Calculated properties

amorphous HfO2 with 6.7 OH per nm², reaction [C2H5O]* + Hf(NMe2)4 → NMe2* + [C2H5O]Hf(NMe2)3 (Hf(NMe2)4 = tetrakis(dimethylamido)hafnium) at a full inhibitor layer of ethanol (bound by EtOH + OH* → C2H5O* + H2O; 5.9 per nm²), 1.19 nm² cell, gas at 10 Pa by transition-state theory on ωB97M-V//r²SCAN+rVV10 (remark: not checked against measurements; from a constrained structure, not a true saddle; one patch of a glass that a learned potential made; with estimated vibrations) → Arrhenius activation energy of the surface reaction starting from the adsorbed state at 250 °C 2.43 eV, base-10 logarithm of the unimolecular rate constant from the adsorbed state in s⁻¹ at 250 °C -15.9, log10 of the reverse rate constant in s⁻¹ at 250 °C -4.2, log10 of the fraction of impinging molecules that react at 250 °C -26.7
gas-phase dissociative ionization e⁻ + SnF4(NHMe2) → SnF3(NHMe2)⁺ + F + 2 e⁻ by r²SCAN-D4//ωB97X-D3(BJ) (remark: not checked against measurements) → thermochemical threshold Eth(0 K) 12.21 eV
a-InGaZnO (In:Ga:Zn = 1:3:6), O atom (neighbours Zn at 1.87 Å (which has 4 O), In at 2.05 Å (5 O), In at 2.07 Å (6 O); 2.4 Å from the defect) at interstitial H (charge -1; as H on metal; nearest metals Ga at 1.6 Å, Zn at 2.1 Å, In at 2.7 Å, Zn at 3.2 Å and Ga at 3.3 Å) by HSE06 ΔSCF on r²SCAN geometries (remark: not checked against measurements; a learned potential made the glass; usually not the lowest form at this charge; includes a lasting rearrangement of the glass; without the cell's charged background, about 0.2 eV higher per unit of positive charge) → O 1s chemical shift in binding energy, referenced to the average of all O sites in the defect-free film -0.84 eV
a-InGaZnO (In:Ga:Zn = 1:2:1), O atom (bonded to 3 In and 1 Ga; 3.67 Å from the defect) at interstitial H (charge +1; as a hydroxyl; nearest metals In at 2.7 Å, Ga at 2.9 Å, In at 2.9 Å, Ga at 3.2 Å and Ga at 3.3 Å) by LAK on r²SCAN geometries (remark: such values missed their lab check; a learned potential made the glass; includes a lasting rearrangement of the glass; the sign means little, as η is near 1) → C_Q (e²qQ/h) of ¹⁷O 3.96 MHz
first transition state in the aqueous cleavage of the Ga-O bond of Ga(OH)2(H2O)-OGa(OH)2(H2O) (a cluster model of Ga2O3) by HO2⁻ (keeping its O-O bond), 3 further explicit waters, etchant at 1 mol/L, a path on which the metal first binds the new group; at this point: Ga-O forms by ωB97M-V/SMD//B3LYP-D4 → Wiberg bond order (WBO) of the gallium–oxygen bond to the leaving group 0.71, partial charge on the central Ga from IAO population analysis 1.32 e, intrinsic atomic orbital (IAO) charge of the departing oxygen -0.99 e, Wiberg bond index (WBI) for the incipient Ga–O bond 0.05
a-InGaZnO (In:Ga:Zn = 1:1:2), In atom (bonded to 5 O; 2.47 Å from the defect) at an O vacancy (charge 0; the missing O was bonded to 2 In and 2 Zn; nearest metals Zn at 1.7 Å, In at 1.8 Å, In at 2.5 Å, Zn at 2.6 Å and Zn at 3.5 Å) by LAK on r²SCAN geometries (remark: such values missed their lab check, which had only other elements; a learned potential made the glass) → nuclear quadrupole interaction constant C_Q(¹¹⁵In) 213 MHz
dissociative ionization of gaseous AlFBr into AlF + Br⁺ + 2 e⁻ by electron impact by CCSD(T)//ωB97X-D3(BJ) (remark: not checked against measurements) → thermochemical threshold Eth(0 K) 13.84 eV
clean (0001)-oriented α-Al2O3 surface, As atom (bonded to 3 H, and to Al of the surface) of intact adsorbed AsH3, adsorption density 0.73 nm⁻² by PBEsol ΔSCF on r²SCAN+rVV10 geometries (remark: its lab check passed, but had no case like this; its calibration, in a metal, may not carry over) → As 3d5/2 core-electron binding energy (CEBE) from the adsorbate-free substrate's vacuum level on a scale anchored to one measured line 49.35 eV
S atom adsorbed on H-terminated Ru(0001) (one H per fcc hollow), 0.99/nm² coverage by vdW-DF2 → shortest bond from adsorbate S to surface Ru 2.37 Å
amorphous InGaZnO4 quenched at 270 K/ps, O atom (bonded to 3 In; 3.84 Å from the defect) at interstitial H (charge +1; as a hydroxyl; nearest metals Ga at 2.3 Å, In at 2.5 Å, Ga at 2.5 Å, Zn at 2.6 Å and Ga at 2.7 Å) by r2SCAN meta-GGA (remark: such values missed their lab check; a learned potential made the glass) → C_Q (e²qQ/h) of ¹⁷O 4.38 MHz, EFG tensor asymmetry 0.14
amorphous MoO3 with 4.1 OH/nm² (model of the native oxide on Mo), reaction SiMe2(NMe2)2 → SiC6H18N2(H)* (in which the surface's O-H bond parts, with what it took from the surface in brackets; SiMe2(NMe2)2 = bis(dimethylamino)dimethylsilane), 10 Pa gas pressure, 1.46 nm² cell by transition-state theory on r²SCAN+rVV10 (remark: this method missed its lab check on sticking probabilities; an electron probably moves on adsorption; no saddle was found; one patch of a glass that a learned potential made; the adsorbed molecule is an ion; the product can fall back, so it assumes a further step that takes 1 s) → log10 of the net rate per site in s⁻¹ at 150 °C, for this reaction in the absence of competing ones 3.6, log10 of the net rate per site in s⁻¹ at 250 °C, for this reaction in the absence of competing ones 0.2, log10 of the net rate per site in s⁻¹ at 350 °C, for this reaction in the absence of competing ones -2.2, log10 of the net rate per site in s⁻¹ at 450 °C, for this reaction in the absence of competing ones -3.9
Y2O3(111) (bixbyite, hydroxylated, bridging OH: 3.1 nm⁻²), C atom (in C3H9Si; bonded to 3 H and Si; one of 3 alike) of the adsorbed product of the step O-H* + SiMe3(NMe2) → O-SiMe3* + HNMe2, adsorption density 0.52 nm⁻² by PBEsol ΔSCF on r²SCAN+rVV10 geometries (remark: its lab check passed, but had no case like this; the product may have lower forms) → C 1s core-electron binding energy (CEBE) from the adsorbate-free substrate's vacuum level on a scale anchored to one measured line 288.81 eV
gaseous IrOBr2, name: dibromooxoiridium by ωB97M-V//ωB97X-D3(BJ) (remark: not checked against measurements; unsure, as CCSD(T) disagrees) → first vertical ionization energy 9.66 eV
reaction MoOCl4(g) + 6 SiHCl3(g) + H2(g) → MoSi2(s) + 4 SiCl4(g) + 6 HCl(g) + H2O(g) by ωB97M-V with measured sublimation enthalpies and rev-vdW-DF2's formation energy of the solid (remark: this method missed its lab check) → enthalpy of reaction at 298 K -1.17 eV
sodium–barium neutral-atom pair in isolation, lowest unrestricted SCF solution located by scalar-relativistic r²SCAN → ⟨S^2⟩ at 3 Å separation 0.96, ⟨S^2⟩ at 3.25 Å separation 0.78, ⟨S^2⟩ at 3.5 Å separation 0.80
β-silicon nitride (P6_3/m), C_Si–V_N complex, charge 0, spin 1/2, on the N site with 3 Si at a mean 1.73 Å, about Cs symmetry, nucleus: Si with 4 N at 1.73 to 1.74 Å, 5.17 Å from the atom with the most spin, mean of 2 alike by HSE06 hybrid DFT (remark: the isotropic part lacks core polarization) → isotropic ²⁹Si hyperfine parameter A_iso -5.49 MHz, b(²⁹Si) (A∥ = a + 2b) -0.36 MHz
antipolar Pbca Hf0.5Zr0.5O2 co-doped with 6.25% Y and 3.12% Ge on the cation sublattice and charge-compensated by 1.56% vacancies on the O sublattice, zero pressure, one Zr15Hf14Y2GeO63 SQS by DFT (PBEsol) (remark: not checked against measurements) → energy referenced to the polar Pca21 structure -7.9 meV per formula unit
TiN (Fm-3m), interstitial Si by r2SCAN meta-GGA → q_Bader(Si) 2.98 e, local magnetic moment on Si 0.0 μB, defect relaxation volume 18.1 Å^3, shortest Si-N interatomic distance 1.72 Å
tetragonal tungsten disilicide (WSi2) (I4/mmm), Si_W by r²SCAN + defect scattering theory (remark: not checked against measurements; only the initial slope, as a whole at.% may add far less; may not be converged with the cell's size) → average residual resistivity per at.% over crystal directions, dilute limit 218 μΩ cm per at.%, dilute-limit defect resistivity per at.% for current along a 270 μΩ cm per at.%, out-of-plane (c-axis) residual resistivity per at.%, dilute limit 114 μΩ cm per at.%
wurtzite ZnO (P63mc), Ta on Zn's site, charge +3, no free-carrier scattering, averaged over directions by r²SCAN + T-matrix and Boltzmann transport (remark: this method missed its lab check on dopants that give free carriers; the defect's scattering is probably a little low) → 300 K lattice thermal conductivity at a defect density of 1E17 cm-3 47.9 W/mK, lattice thermal conductivity at 300 K for a defect concentration of 1 × 10¹⁸ cm⁻³ 46.5 W/mK, 300 K lattice thermal conductivity at a defect density of 1E19 cm-3 38.4 W/mK, κph (T = 300 K, N_def = 1 × 10²⁰ cm⁻³) 19.2 W/mK, lattice part of the thermal conductivity at 300 K with 1 × 10²¹ defects per cm³ 5.97 W/mK
isolated Cu adatom on Cu(111) carrying one I atom per four surface atoms by DFT (PBEsol) (remark: not checked against measurements; the added element's arrangement is assumed) → adatom migration barrier for hopping in the most favorable direction 0.120 eV
silicon (Si), Fe_Si, charge -1, spin 5/2, about Td symmetry, nucleus: Fe with 4 Si at 2.39 Å, part of the defect and with the most spin by r²SCAN on HSE06 geometries → ∫(ρ↑ − ρ↓) dV over the atom's Voronoi cell 3.636 electrons
dissociation of aqueous [Ge(C2H4NO2)(OH)3(H2O)] into H⁺ and [Ge(C2H4NO2)(OH)4]⁻, ligand, in any protonation state: glycinate by DLPNO-CCSD(T)/CBS//B3LYP-D4 plus ωB97M-V/SMD solvation with no outer waters and a literature proton hydration energy (remark: the same calculation in ωB97M-V/SMD missed its lab check; the method's mean absolute error on like measurements is 4.4 log units) → pKa value at 25 °C 6.7
isolated K atom on substrate-free 1H-WSe2 single layer with a same-side Se vacancy pair on nearest-neighbour sites of the upper face, at the site where it settles coming from above, 79 atoms per repeat unit of the sheet by HSE06+rVV10 on r²SCAN+rVV10 geometries → E_HOMO vs. vacuum level on the side with the atom -4.31 eV, lowest unoccupied level relative to vacuum on the atom side -3.46 eV